With HSE06, we obtain for a neutral N vacancy (site 1 of 4) in ScInAl2N4 (Pmm2) (32-atom cell, from the pure elements) (remark: doubtful: it includes the strain energy of another functional's geometry) a formation energy of 3.57 eV.

Experiment gives undoped BaAl2O4 (P63) a band gap of 5.8 eV (approximate). Calculations on Al-site Fe (FeAl) in high-temperature hexagonal BaAl2O4 (8.33% Fe substitution) with DD-r2SCANH yield a calculated widest gap near the Fermi level of 7.061 eV, a calculated gap between filled and empty levels of 7.061 eV, a net spin moment of the cell of 5 μB and a largest spin moment on one atom of 4.217 μB.